DFT results

compound & space group & case & method & remark & ionisation energy [eV] & experimental value \\
\hline
Al4N3F3(100) surface & No. 5 & 4.1 Å film & GGA-PBE & - & 4.4 & - \\
MgCdTe2(11-20) surface & No. 160 & 9.3 Å film & GGA-PBE & - & 5.6 & - \\
WSeTe & No. 164 & 2D slab, 1 layer & GGA-PBE & doubtful & 4.6 & - \\
CdGeN2(11-20) surface & No. 156 & 6.6 Å film & WC & - & 5.1 & - \\
CaAl2Si2-type BaCd2As2(10-11) surface & - & 6.9 Å film & DFT-LDA & - & 4.3 & - \\
ScIn3Te4 & - & (100) film, about 8 Å thick, with S for the outermost Te & PW91 & - & 5.7 & - \\
anatase (TiO2) & - & (110) face, 6.6 Å film & DFT-LDA & - & 6.8 & TiO2 (anatase, I41/amd): ionisation energy = 7.3 eV (valence band maximum relative to vacuum) \\
θ-Al2O3(100) surface & No. 12 & 11.6 Å film & HSE06@PBE & - & 8.2 & - \\
t-HfO2(100) surface & - & 7.2 Å film & HSE06@PBE & - & 7.1 & - \\
BaSnO2(010) surface & No. 14 & 16.4 Å film & GGA-PBEsol & - & 3.5 & - \\
HgZnSeTe(11-20) surface & No. 160 & 8.6 Å film & GGA-PBEsol & - & 5.3 & - \\
LaNbN2Cl2 & R3m & sheet, 1 layer & optB88-vdW & doubtful & 7.3 & - \\
PbCdSeTe(11-20) surface & No. 160 & 6.5 Å film & DFT-LDA & - & 5.1 & - \\
GaBi & - & (110) thin film, about 9 Å thick, with Sb for the outermost Bi & DFT-LDA & - & 4.6 & - \\
Ga3As2Sb(010) surface & No. 44 & 18.6 Å film & HSE06@PBE & - & 4.8 & - \\
GaAl2PAs2(010) surface & No. 44 & 18.0 Å film & PBE+SOC & - & 5.2 & - \\